Calculated properties

Pd6AuCu2Sn3 (Pmmm, orthorhombic)
functional: r²SCAN
lattice constant a: 3.871 Å
cell length b: 4.048 Å
length of lattice vector c: 12.14 Å
mass density: 11.51 g/cm³
avg. NN distance rNN: 2.768 Å
shortest Cu–neighbor distance in the first coordination shell: 2.755 Å

Sc6CoNi (Pmmm, orthorhombic), ε_[010] = -2.4%, uniaxial
functional: PBEsol
first-shell Sc bond distance (max.): 3.321 Å
mean lateral strain ε_lat: 0.930 %

NbPdSi (Pnma, orthorhombic), biaxially strained by -1% in the (001) plane
functional: HSE06
calculated energy gap: 0.00 eV

Fe2NiPd (P4/mmm, tetragonal)
functional: SCAN+rVV10
electronic density of states near the Fermi level (within about 0.2 eV): 0.592 states/eV per atom
spin polarization around the Fermi energy: -53.37 %
maximum spin magnetic moment on a single atom: 3.039 μB

carbon diselenide (CSe2) (Pa-3, cubic), at a pressure of 4 GPa
functional: rVV10
enthalpy relative to the P42/mnm phase: -14.18 meV per atom

CoNi2Sn (P4/mmm, tetragonal), at the lattice parameters of RhNi2Sn
functional: LDA
net magnetization: 0.27 μB per atom

Y7LuC3N (R3m, rhombohedral)
functional: HSE06
calculated energy gap: 0.00 eV

SrB2S4 (Cccm, orthorhombic)
functional: PBEsol
conduction-band effective mass: 0.61 mₑ